DFT results

With HISS, we obtain for orthorhombic Ti2V2Mn in #69 an electronic DOS in a window of about ±0.4 eV centered on the Fermi energy of 0.557 states/eV per atom.

With r2SCAN meta-GGA, we obtain for a neutral tellurium interstitial (Te_i) in monoclinic TiSn3S4Te4 in #12 (36-atom cell) an electronic DOS in a window of about ±0.4 eV centered on the Fermi energy of 0.383 states/eV per atom.

With DFT (PBEsol), we obtain for a nickel-on-lead substitution (Ni_Pb) in rock-salt lead telluride in #225 (1 in 16) a ΔE_sub of 2.2 eV.

Calculations on a (100) slab of tetragonal CaNi4Sb2 in #140 (7.6 Å film) with DFT (PBEsol) yield an E_vac − E_F of 4.4 eV.

With PBEsol+DMFT, we obtain for orthorhombic CrRhNi2 in #22 a long-time d-shell moment in the paramagnet (maximum over sites) of 1.697 Bohr magnetons and a highest instantaneous on-site magnetic moment of the d electrons of 2.671 Bohr magnetons.

With DFT-LDA, we obtain for rhombohedral NiGaSi2O6 in #146 (remark: doubtful: it includes the strain energy of another functional's geometry) a ΔE_f of -2.2 eV per atom.

With r2SCAN meta-GGA, we obtain for a neutral He interstitial in K2IrF6 in P-3m1 (27-atom cell) (remark: doubtful) a net μ_spin per cell of 3 Bohr magnetons.

Calculations on a neutral vacancy on the fluorine sublattice (V_F) (6-fold site) in tetragonal Cs2KZrOF5 in #107 (30-atom cell) with DFT (PBEsol) (remark: doubtful: two programs disagree under PBEsol) yield a net μ_spin per cell of 1.001 Bohr magnetons.

Calculations on a neutral vacancy on the niobium sublattice (V_Nb) in a sheet of PtNb2S6 (27-atom cell, from the pure elements) with DFT (PBEsol) yield an E_form of 6.4 eV.

Calculations on trigonal V8Ga2C3N3 in #164 with SG4 yield an electronic DOS in a window of about ±0.4 eV centered on the Fermi energy of 0.624 states/eV per atom.

With vdW-DF2, we obtain for a selenium-on-copper substitution (Se_Cu) in cubic copper(I) tetracyanoborate in #215 (1 in 4) a theoretical maximum gap around the Fermi energy of 2.732 eV and a theoretical energy gap between occupied and unoccupied states of 0.115 eV.

With HSE06 hybrid DFT, we obtain for the (100) surface of Co2Ge3O8 in C2/m (14.3 Å film) a theoretical energy band gap of 3.7 eV.